We ran PBEsol on ordered In0.5Al0.5 in #6 and found that its mean nearest-neighbour (NN) distance of indium for a coordination number of 12 is 3.173 Å.